Computed values

A Ga atom (neighbours O at 1.83, 1.83, 1.85 and 1.92 Å; nearest metal Zn at 3.02 Å) in InGaZnO4 (amorphous, low density, 5.24 g/cm³) (defect-free quenched configuration #6) was studied in r2SCAN ΔSCF (remark: not checked against measurements; a learned potential made the glass), where its Ga 2p core-level binding energy shift relative to the Ga average in the defect-free film equals -0.16 eV.

A missing O atom in β-Ga2O3 (C2/m, no. 12) (charge 0, on the O site with 3 Ga at 1.84 to 1.94 Å, atom: Ga with 5 O at 1.90 to 2.03 Å, 2.1 Å from the defect) was studied in r2SCAN ΔSCF (remark: such values missed their lab check, which had only other elements), where its ΔE_B(Ga 2p) relative to the same site in the perfect lattice equals 0.29 eV, its Ga 2p core-level binding energy shift relative to the average over Ga sites in the perfect crystal equals 0.25 eV, its Ga 2p initial-state CLS vs. the equivalent site in defect-free bulk equals 0.53 eV and its screening contribution to the Ga 2p binding-energy shift with respect to the corresponding site in the pristine crystal equals -0.24 eV.